DFT results

## MoSe3 (Pnma)
r2SCAN+rVV10 results
lowest zone-center optical phonon frequency (negative if imaginary): 23.04 cm-1

## BaSrNb2O6 (Fm-3m), at 10 GPa
AM05 results
lowest zone-center optical phonon frequency (negative if imaginary): 76.83 cm-1

## Zr3Nb3SiAs2 (P-62m)
SevenNet-0 (machine-learned potential) results
lowest zone-center optical phonon frequency (negative if imaginary): 97.64 cm-1

## CsRbGeBr4 (I4mm), biaxially strained by +2% in the (110) plane
GGA-PBEsol results
lowest zone-center optical phonon frequency (negative if imaginary): 20.50 cm-1